Simulation summary

PET-OMat-S (machine-learned potential) run on Sc3Hf2ZrNi6 (No. 12) (remark: doubtful: the cell and its end members may not have kept one structure) finished: ΔE_mix vs. P4/mmm ScZrNi2 and P4/mmm ScHfNi2 = -0.617 meV atom⁻¹
optB88-vdW run on TiWCrC3 (No. 156), on the lattice of TiWTaC3 finished: DOS near E_F (about ±0.2 eV) = 0.403 states/eV per atom, spin polarisation near the Fermi level = 12.85 %, maximum atom-resolved spin moment = 2.144 Bohr magnetons
AK13 run on Ag3TeF (No. 146) finished: one-third of the trace of the high-frequency dielectric tensor = 6.832, directionally averaged long-wavelength refractive index = 2.614
r²SCAN run on Mg2Pd2Sn (No. 71) finished: formation enthalpy = -0.53 eV/atom
PBEsol run on ordered BaHf0.5Ti0.5RhAs2 (No. 21) finished: formation enthalpy = -0.98 eV/atom
HSE06 run on MgPd5 (Cmmm), +2.4% biaxial strain in the (001) plane finished: calculated E_g = 0.00 eV
PET-OMAD-S (machine-learned potential) run on Cu3Au3Ga2 (No. 69) finished: mean atomic volume = 14.5 Å^3/atom
r²SCAN run on ordered Hf0.5Ti1.5N (No. 74) finished: mean atomic volume = 13.1 Å^3/atom